Compound & Symmetry & System & Functional & Remark & ΔE$_f$ [eV] \\
\hline
BPSe$_4$ & I-4, #82 & neutral phosphorus monovacancy (VP), 30-atom cell, from the pure elements & LDA & doubtful: it includes the strain energy of another functional's geometry & 2.6 \\